First-principles data

PBEsol gives PdPtSi<sub>2</sub> [#26] (remark: doubtful: it includes the strain energy of another functional's geometry) a formation enthalpy of -0.66 eV per atom.
PBE predicts that CrHfCN [Cm] (remark: doubtful: it includes the strain energy of another functional's geometry) has a formation enthalpy of -0.86 eV per atom.